Simulation summary

[HSE06 on r²SCAN geometries] Si (elemental silicon) [Fd-3m], calcium interstitial at the extrinsic Frank partial, Burgers vector 1/3⟨111⟩, line along ⟨110⟩, fault plane (111), core structure: 5/7 ring, with every atom fourfold, one defect per 15.4 Å of line (remark: the same calculation in r2SCAN missed its lab check): defect–dislocation interaction energy, attraction counted as positive, Fermi energy 0.19 eV above the valence band edge = 1.89 eV, defect–dislocation interaction energy, attraction counted as positive, Fermi energy 0.8 eV above the valence band edge = 2.11 eV
[r2SCAN meta-GGA] SiC (carborundum) [F-43m], Si-site Mg at the Si core of the 90° Lomer dislocation, Burgers vector 1/2⟨110⟩, line along ⟨110⟩, glide plane (001), core structure: 5/7 ring, one defect per 12.3 Å of line (remark: this method missed its lab check in Si; the crystal between the cell's cores is strongly sheared): Eb to the dislocation (q = -1, Eb > 0 attractive) = 1.89 eV, Eb to the dislocation (q = 0, Eb > 0 attractive) = 1.97 eV, Eb to the dislocation (q = -2, Eb > 0 attractive) = 1.67 eV
[HSE06 on r²SCAN geometries] C [Fd-3m], interstitial B at the 30° Shockley partial, Burgers vector 1/6⟨112⟩, line along ⟨110⟩, glide plane (111), core structure: glide set, with its core atoms paired along the line, one defect per 10.1 Å of line (remark: the same calculation in r2SCAN missed its lab check in Si; the core shifts or is rebuilt, so it depends on the defects' spacing): defect–dislocation interaction energy at EF = Eg/2 above the VBM, attraction counted as positive, charge 0 at the core and -1 in bulk = 5.67 eV, Eb to the dislocation (q = +1, Eb > 0 attractive) = 6.40 eV, Eb to the dislocation (q = 0, Eb > 0 attractive) = 5.82 eV, Eb to the dislocation (q = -1, Eb > 0 attractive) = 5.52 eV
[HSE06 on r²SCAN geometries] InP (indium monophosphide) [F-43m], Ga_In at the P core of the 30° Shockley partial dislocation, Burgers vector 1/6⟨112⟩, line along ⟨110⟩, glide plane (111), core structure: glide set, with its core atoms paired along the line, one defect per 16.7 Å of line (remark: the same calculation in r2SCAN missed its lab check in Si): Eb to the dislocation (q = 0, Eb > 0 attractive) = 0.14 eV
[HSE06 on r²SCAN geometries] GaAs [F-43m], Ge on As's site at the Ga core of the Lomer edge dislocation, Burgers vector 1/2⟨110⟩, line along ⟨110⟩, glide plane (001), core structure: 5/7 ring, one defect per 16.0 Å of line (remark: the same calculation in r2SCAN missed its lab check in Si; may be much too strong, as the cell's other dislocations add to the shear; includes the potential of a charged line, which depends on the cell; the crystal between the cell's cores is strongly sheared): defect–dislocation interaction energy, attraction counted as positive, Fermi energy 0.28 eV above the valence band edge = 0.31 eV, defect–dislocation interaction energy, attraction counted as positive, Fermi energy 0.69 eV above the valence band edge = 0.31 eV
[HSE06 on r²SCAN geometries] AlAs (aluminium arsenide) [F-43m], As_Al at the Al core of the 90° Shockley partial dislocation, Burgers vector 1/6⟨112⟩, line along ⟨110⟩, glide plane (111), core structure: glide set, with the double-period reconstruction, one defect per 16.1 Å of line (remark: the same calculation in r2SCAN missed its lab check in Si; includes the potential of a charged line, which depends on the cell): defect–dislocation interaction energy, attraction counted as positive, Fermi energy 0.94 eV above the valence band edge = 2.20 eV, defect–dislocation interaction energy, attraction counted as positive, Fermi energy 1.68 eV above the valence band edge = 1.54 eV